Al3InS4Se2 [Cm] by LDA → me* 0.30 m_e
LiInO2 [I-42d] by LDA → me* 0.31 m_e
Na2ZnSnCl6 [#146] by HSE06 → me* 0.70 m_e
LaNiSb [#216] by r2SCAN → me* 0.59 m_e